Calculated properties

SiO2 on Si0.5Ge0.5(001) strained to Si, Si atom (bonded to 1 H at 1.50 Å and 4 O at 1.68 to 1.76 Å; bonded to the added H; 3.3 Å into the amorphous SiO2 from the interface) at interstitial H (charge -1; 4.5 Å into the amorphous SiO2 from the interface) in a stack
functional: PBEsol ΔSCF on HSE06 geometries
remark: atoms' shifts narrowly missed their lab check; one small model of the interface; the alloy is an ordered stand-in; the frozen core made Si's shifts 12% too large in test molecules
ΔBE (Si 2p, same atom, with defect minus without): -1.99 eV
initial-state component of the Si 2p CLS vs. the same atom in the defect-free cell: -1.76 eV
core-hole screening contribution to the Si 2p shift with respect to the same atom in the absence of the defect: -0.23 eV

gas-phase dissociation ZnH(OiPr) → Zn(OiPr) + H
functional: CCSD(T)//ωB97X-D3(BJ)
remark: not checked against measurements
energy required to break the bond at T = 0 K: 3.45 eV

zinc-blende aluminum arsenide [F4̄3m, No. 216], Te-on-As substitution (TeAs)
functional: HSE06 + a hydrogenic model with r2SCAN's band mass
remark: this method missed its lab check
trap level E_t − E_v (+/0): 2.05 eV
trap depth E_c − E_t (+/0): 0.04 eV

titanium disilicide (TiSi₂) [Cmcm, No. 63], anti-site disordering, degree of long-range order η = 0.75, 1 for perfect order, 0 for a random alloy
functional: LDA on PBEsol geometries
N(E_F): 0.43 states/(eV atom)
energy per atom relative to the perfect crystal: 0.228 eV per atom

O₂ adsorbate on a hydroxylated monoclinic HfO₂(001) surface with a bridging OH coverage of 7.6 per nm², intact molecule, surface coverage 0.95 nm^-2
functional: r2SCAN+rVV10
net atoms-in-molecules (Bader) charge on the adsorbate: -0.02 e
vacuum energy level shift on adsorption: -0.10 eV
absolute Hirshfeld spin moment of the adsorbate: 1.95 μB

HfCl₄ adsorbed on silicon (100)-(2×1) terminated with one F per dimer atom, intact molecule, surface coverage 0.85 nm^-2
functional: RPA@PBEsol//r2SCAN+rVV10
remark: not checked against measurements; at best metastable, as a reacted form is lower in r2SCAN+rVV10
electronic adsorption energy ΔE_ads, exothermic negative: -0.44 eV

hexagonal MoS₂ (2H, P63/mmc) with 12.5% Ta occupancy of the Mo site (2.3×10²¹ Ta atoms/cm³), bulk layered material, ordered neutral dopants, lattice constants fixed at pristine r2SCAN+rVV10 values, SOC neglected
functional: TASK on r2SCAN+rVV10 geometries
remark: not checked against measurements
E_V(doped) − E_V(undoped) with the host cores aligned: 0.253 eV
valence-band-edge spectral weight after doping: 89 %
tantalum character of the valence band edge: 8.7 %
CBM shift upon doping, with host-core alignment: 0.087 eV
unfolded spectral weight of the conduction band minimum: 87 %
CBM weight on Ta: 0.9 %

substitutional Mg impurity at a lattice site 2.1 Å beneath the (110) surface of Mo
functional: RPBE on rescaled rev-vdW-DF2 geometries
remark: the same calculation in rev-vdW-DF2 missed its lab check on pure metals
substitution energy E_sub (Mg on the Mo site, elemental solid reference states): 0.91 eV
E_segr from a like site at 4.4 Å depth to this site (negative if exothermic): 0.15 eV

breakdown of Al(CH₃)₃F already adsorbed on rhodium (111) into Al(CH₃)₂F* and CH₃*
functional: RPBE//rev-vdW-DF2
remark: this method puts whole depositions too far uphill; a bond is so stretched that an adsorbate may be little more than its pieces; a pose with a barely broken bond is lower
surface reaction energy ΔE, each adsorbate in its own cell: -0.81 eV

gas-phase DEA reaction MoH₂F₄ + e⁻ → MoHF₄⁻ + H
functional: B2GP-PLYP-D3(BJ)//ωB97X-D3(BJ)
remark: not checked against measurements
thermochemical threshold E_th(0 K): -1.64 eV

amorphous SiO₂ with 4.1×10¹⁴ OH/cm², reaction OH* + PhCOOH → C7H5O2* + H2O (PhCOOH = benzoic acid), supercell area of 1.45 nm²
functional: optB88-vdW//r2SCAN+rVV10
remark: not checked against measurements; one patch of a glass that a learned potential made; the slab has a lower form
energy change of reaction from isolated reactants to adsorbed products: -1.03 eV
ΔE, separated reactants → separated products: -0.35 eV
reaction energy for desorption of the gaseous product: 0.68 eV

reaction Al(Me-amd)(CH3)* → Al(Me-amd)* + CH3* on Co(0001), Me-amd: N,N'-dimethylacetamidinate
functional: harmonic transition-state theory on optB88-vdW//rev-vdW-DF2
remark: the same calculation in rev-vdW-DF2 missed its lab check on barriers
log10 of the rate constant of the forward reaction in s⁻¹ at 200 °C: -6.9
log10 of the rate constant of the forward reaction in s⁻¹ at 300 °C: -4.0
log10 of the rate constant of the forward reaction in s⁻¹ at 400 °C: -1.9
log10 of the backward rate constant in site⁻¹ s⁻¹ at 300 °C and unit coverages: -4.6

reaction Ru(OH)* + H* → Ru* + H2O* on Ru/Si-terminated CsCl-type RuSi(110)
functional: optB88-vdW//rev-vdW-DF2
remark: this method puts whole depositions too far uphill
surface reaction energy ΔE, each adsorbate in its own cell: 0.59 eV

the reaction SiH2CH3* → CH3* + SiH2* on Si-terminated NiSi2(111)
functional: harmonic transition-state theory on r2SCAN+rVV10//rev-vdW-DF2
remark: the same calculation in rev-vdW-DF2 missed its lab check on barriers
log10 of the rate constant of the forward reaction in s⁻¹ at 200 °C: -2.7
log10 of the rate constant of the forward reaction in s⁻¹ at 300 °C: -0.1
log10 of the rate constant of the forward reaction in s⁻¹ at 400 °C: 1.6
log10 of the backward rate constant in site⁻¹ s⁻¹ at 300 °C and unit coverages: -1.0

AlH₃* → AlH₂* + H* on the Al-terminated RuAl(100) surface
functional: r2SCAN+rVV10//rev-vdW-DF2
remark: this method puts whole depositions too far uphill
surface reaction energy ΔE, each adsorbate in its own cell: 0.65 eV

pristine bixbyite-type In₂O₃(111), Cl atom (in Cl3Hf; bonded to Hf, and to In of the surface) of the adsorbed product of the step HfCl4 → HfCl3* + Cl*, surface coverage 0.56 nm⁻²
functional: HSE06 ΔSCF on r2SCAN+rVV10 geometries
remark: its lab check passed, but had no case like this; the product may have lower forms
Cl 2p3/2 binding energy (referenced to the vacuum level of the adsorbate-free surface, calibrated to one measured line): 203.56 eV

Si(110)–SiO₂ interface model 2, O atom (bonded to 1 Si at 1.53 Å; 0.0 Å from the defect's centre; 3.6 Å into the amorphous SiO2 from the interface) at an O dangling bond (backed by one Si) (charge -1; 3.6 Å into the amorphous SiO2 from the interface) in a stack
functional: r2SCAN ΔSCF on HSE06 geometries
remark: atoms' shifts narrowly missed their lab check; one small model of the interface
core-level shift (CLS) of O 1s from its mean binding energy inside the pristine (defect-free) amorphous SiO₂: -4.91 eV

ZrIr [Cmcm, No. 63], J ∥ [100] on (001), single crystal, Fuchs-Sondheimer-type diffuse surfaces with p = 0
functional: r2SCAN + a Boltzmann size-effect model
remark: not checked against measurements; its bulk resistivity comes from a calculation that missed its lab check
resistivity of a 5 nm wide square wire at 295 K: 14.3 μΩ·cm
resistivity of a 10 nm wide square wire at 295 K: 11.1 μΩ·cm
resistivity of a 20 nm wide square wire at 295 K: 9.32 μΩ·cm

pristine (111) face of Cu₂O, ordered monolayer of the phosphonic acid C10H6F17O3P (R-PO(OH)2 → RPO3H* + H*, R = 1H,1H,2H,2H-perfluorodecyl, H* on a surface anion)
functional: rev-vdW-DF2
remark: this kind of calculation missed its lab check; a non-stoichiometric surface may be more stable; at one density or more, includes a rearrangement of the surface; at one density or more, a proton has passed between the heads, so the equation gives their average form; at one density or more, protons moved, so the layer isn't quite the equation's product
most stable coverage by energy per molecule (among 1.61, 2.15 and 3.23): 3.23 molecules/nm²

vapor-phase conversion of NiCl₂ into NiH(NH₂)Cl₂ via NH₃ oxidative addition
functional: transition-state theory with Eckart tunneling on r2SCAN-D4//ωB97X-D3(BJ) (ωB97X-V for some structures)
remark: the same calculation in ωB97M-V missed its lab check on rates; needs a change of spin, so may be far slower; may be far slower at low pressure; the pair may be trapped as a complex
log10 of the HPL rate coefficient (cm³ molecule⁻¹ s⁻¹) on the singlet PES at 100 °C: -32.2
log10 of the HPL rate coefficient (cm³ molecule⁻¹ s⁻¹) on the singlet PES at 200 °C: -28.1
log10 of the HPL rate coefficient (cm³ molecule⁻¹ s⁻¹) on the singlet PES at 300 °C: -25.4
log10 of the HPL rate coefficient (cm³ molecule⁻¹ s⁻¹) on the singlet PES at 400 °C: -23.4

diamond-cubic germanium, substitutional W atom (WGe), lowest formation energy configuration for each q
functional: DD-r2SCAN
remark: the spin is unsure
minimum principal component of the elastic dipole tensor, charge state -1, Fermi level at the valence band maximum (positive for expansion): 1.5 eV
middle principal elastic dipole moment at charge -1, Fermi level at VBM (sign convention: positive expands the crystal): 1.5 eV
largest principal value of the elastic dipole tensor in charge state -1 with the Fermi level at the VBM (positive for lattice expansion): 3.2 eV

reaction Ir(cyclo[CCHCHCHCH])(C2H4)2* → Ir(C2H4)2* + cyclo[CCHCHCHCH]* on Si-terminated IrSi(011) (axes b < a < c)
functional: optB88-vdW//rev-vdW-DF2
remark: this method puts whole depositions too far uphill
surface reaction energy ΔE, each adsorbate in its own cell: -0.04 eV

the reactant complex of the gas-phase insertion AlF3 + SiCl2 → Al(SiCl2F)F2, singlet
functional: ωB97X-D3(BJ)
interatomic distance R(Al-F) for the bond cleaved during the reaction: 1.81 Å
Al-F Mayer bond order (bond broken by the reaction): 0.60
aluminum–silicon distance for the bond that the reaction forms: 3.02 Å
Al-Si Mayer bond order (bond formed by the reaction): 0.04
silicon–fluorine distance for the bond that the reaction forms: 1.85 Å
Si-F Mayer bond order (bond formed by the reaction): 0.57

ordered In₀.₁₂₅Al₀.₈₇₅N [Cm, No. 8], Au-on-Al substitution (AuAl), ordered-alloy cell, site 4b, N coordination number 4, mean interatomic distance to these N atoms 1.90 Å
functional: DD-RSH-CAM
lowest stable charge state: -2 e